Ti2In2N [R-3m], (11-20) surface, 7.8 Å film | AM05 | electronic density of states near the Fermi level (within about 0.2 eV) 0.729 states/eV per atom
CeKSe4 [P4/nbm, tetragonal], (100) face, film 9.4 angstroms in thickness | EV93 | electronic density of states near the Fermi level (within about 0.2 eV) 0.586 states/eV per atom | spin polarisation near the Fermi level 94.66 % | maximum site-projected spin moment 0.941 μB
GaRhLa [P4/nmm, tetragonal], (100) face, film 6.4 angstroms in thickness | r²SCAN | electronic density of states near the Fermi level (within about 0.2 eV) 0.657 states/eV per atom
AgPt4 [C2/m, monoclinic], (001) face, film 17.9 angstroms in thickness | r²SCAN | electronic density of states near the Fermi level (within about 0.2 eV) 1.368 states/eV per atom
BiZnCu [Cmcm, orthorhombic], 2D slab, thickness of 2 layers | HSE03 | electronic density of states near the Fermi level (within about 0.2 eV) 0.222 states/eV per atom
Pd2RuHf3, (110)-oriented slab, ≈9-Å-thick layer | PBEsol | electronic density of states near the Fermi level (within about 0.2 eV) 0.728 states/eV per atom
Al3ZnCo2 [P4/mmm, tetragonal], (101) face, film 5.5 angstroms in thickness | TASK | electronic density of states near the Fermi level (within about 0.2 eV) 0.356 states/eV per atom | spin polarisation near the Fermi level 5.05 % | maximum site-projected spin moment 1.500 μB
Ag2AuSiSe4 [I-42m, tetragonal], (100) face, film 8.7 angstroms in thickness | BEEF-vdW | electronic density of states near the Fermi level (within about 0.2 eV) 0.391 states/eV per atom
RuCo2Al, (110) film, about 8 Å thick, with Pt for the outermost Al | PBEsol | electronic density of states near the Fermi level (within about 0.2 eV) 1.210 states/eV per atom | spin polarisation near the Fermi level -26.82 % | maximum site-projected spin moment 1.566 μB
MnSi2, (001)-oriented slab, around 15 angstroms thick, outermost silicon swapped out for germanium | PBEsol | electronic density of states near the Fermi level (within about 0.2 eV) 0.578 states/eV per atom | spin polarisation near the Fermi level 35.29 % | maximum site-projected spin moment 0.767 μB
Sc6SiSe5 [C2/m, monoclinic], (010) face, film 11.5 angstroms in thickness | PBEsol | electronic density of states near the Fermi level (within about 0.2 eV) 0.606 states/eV per atom
HfZr2TiN4 [C2/m], (010) surface, 4.7 Å film | r2SCAN+D3(BJ) | electronic density of states near the Fermi level (within about 0.2 eV) 0.596 states/eV per atom
LaIr [P63/mmc], (10-10) surface, 3.8 Å film | r²SCAN | electronic density of states near the Fermi level (within about 0.2 eV) 0.780 states/eV per atom
Cr2ScTe4 [C2/m, monoclinic], (001) face, film 18.4 angstroms in thickness | TASK | electronic density of states near the Fermi level (within about 0.2 eV) 0.353 states/eV per atom | spin polarisation near the Fermi level 82.79 % | maximum site-projected spin moment 3.994 μB
Np2Se5 [P42/nmc, tetragonal], (001) face, film 5.2 angstroms in thickness | optB86b-vdW+SOC | electronic density of states near the Fermi level (within about 0.2 eV) 1.838 states/eV per atom | largest orbital moment magnitude on any atom 3.213 μB
TiZrC [C2/m, monoclinic] | SOGGA | electronic density of states near the Fermi level (within about 0.2 eV) 0.598 states/eV per atom
Cu2NpGe2 [I4/mmm, tetragonal] | LDA | electronic density of states near the Fermi level (within about 0.2 eV) 1.935 states/eV per atom | spin polarisation near the Fermi level 87.81 % | maximum site-projected spin moment 3.530 μB [expt.: ordered moment 1.2 μB (ThCr2Si2 type, for Np)]
AlIrFeNb [F-43m, cubic], (110) face, film 4.3 angstroms in thickness | r2SCAN+rVV10 | electronic density of states near the Fermi level (within about 0.2 eV) 0.677 states/eV per atom | spin polarisation near the Fermi level 31.36 % | maximum site-projected spin moment 2.638 μB
HfCuP2 [P4/nmm, tetragonal], (101) face, film 9.9 angstroms in thickness | WC | electronic density of states near the Fermi level (within about 0.2 eV) 0.441 states/eV per atom
CoFe2Mn3, (010)-oriented slab, slab thickness of about 8 Å, indexed in the ordered cell, Mn atoms nearest the surface replaced with Pt | r²SCAN | electronic density of states near the Fermi level (within about 0.2 eV) 0.821 states/eV per atom
Hf3PtCu2Zn3 [P-62m], (10-10) surface, 5.9 Å film | GAM | electronic density of states near the Fermi level (within about 0.2 eV) 1.279 states/eV per atom
TaLaSi3, (11-20)-oriented slab, roughly 9 angstroms thick, using the ordered phase's crystallographic axes | rev-vdW-DF2 | electronic density of states near the Fermi level (within about 0.2 eV) 0.686 states/eV per atom
TlEr [Pm-3m, cubic] | HSE06 | electronic density of states near the Fermi level (within about 0.2 eV) 0.490 states/eV per atom | spin polarisation near the Fermi level -1.41 % | maximum site-projected spin moment 3.131 μB
Sc2Se [Pnma, orthorhombic], (100) face, film 7.2 angstroms in thickness | r²SCAN | electronic density of states near the Fermi level (within about 0.2 eV) 0.966 states/eV per atom